Computed values

Compound	Space group	Case	Theory	Result
triclinic KPbBiTeO6	No. 1	-	HSE06	theoretical energy band gap 3.70 eV
tetragonal La2InO2	No. 139	-	r2SCAN	average volume per atom 23.8 Å³ per atom
rhombohedral Pb3Bi2S6	No. 166	-	HSE06	theoretical energy band gap 1.13 eV
Zn2Be2Se3S	C2	-	HSE06	hole Fermi surface complexity factor (HSE06) 1.1; smallest principal hole effective mass (HSE06) 0.33 m0; m_h* in the heaviest direction (HSE06) 1.42 m0; smallest HSE06 direct gap between the top two valence bands near the band edge 0.05 eV; assured hole complexity factor calculated with the HSE06 hybrid functional 1.1; assured valence-band density of states effective mass at the HSE06 level 0.61 m0
rhombohedral Rh5Ge3(01-15) slab	No. 166	-	r2SCAN	surface energy per unit area 1.73 J/m^2
Bi12SnO20	I23	-	HSE06	theoretical E_g (direct) 3.97 eV
orthorhombic ZrPdHg	No. 62	-	r2SCAN	bulk modulus B_0 133 GPa
orthorhombic Mn11Ge8	No. 62	-	r2SCAN	ΔH_f -0.15 eV/atom
orthorhombic Cu3Hg2I7	No. 20	-	HSE06	theoretical energy band gap 1.54 eV
NaCu2AsS4	I-42m	-	HSE06+D3	ΔH_f -0.47 eV/atom
Ta2Nb2SnC2	P63/mmc	no spin	r2SCAN	average volume per atom 14.9 Å³ per atom
Al2SiSe	P-4m2	-	r2SCAN+rVV10	ΔH_f -0.34 eV/atom